When Be2Br6CsK (space group Cm, No. 8) (-1.5% biaxial strain in the (100) plane) is calculated with MN12-SX, the computed Eg^dir is 4.972 eV.